{"formula": "YScAu2Ga2", "case": "(11-20)-cut slab, ca. 9 Å thick, outermost gold exchanged for silver", "xc": "HSE06", "calculated band gap [eV]": 0.00}
{"formula": "NaLiAl2Se4", "sg": "I-4", "xc": "GW (G0W0 from HSE06)", "calculated band gap [eV]": 4.85}
{"formula": "Mg8Pd2Sn3(100) surface", "sg": "Cmmm", "case": "t_film = 13.0 Å", "xc": "HSE06", "calculated band gap [eV]": 0.00}
{"formula": "HfZrAuAg", "sg": "P4mm", "case": "(110) surface, 4.9 Å film", "xc": "r2SCAN", "calculated band gap [eV]": 0.00}
{"formula": "Ge2Te3", "sg": "R-3m", "case": "sheet, 2 layers", "xc": "rev-vdW-DF2", "calculated band gap [eV]": 0.00}
{"formula": "ScZr2Zn5", "sg": "I4/mmm", "case": "(100) surface, 4.4 Å film", "xc": "HISS", "calculated band gap [eV]": 0.00}
{"formula": "IrAu2Zn5", "sg": "I4/mmm", "xc": "HSE06", "calculated band gap [eV]": 0.00}
{"formula": "PbCl3", "sg": "Fm-3m", "xc": "HSEsol", "calculated band gap [eV]": 0.98}